First-principles data

We ran WC on ordered SrAl0.25In0.75 (space group Pm, No. 6) (remark: doubtful: the cell and its end members may not have kept one structure) and found that its energy of mixing from SrAl and SrIn in the R-3m structure is 17.24 meV/atom.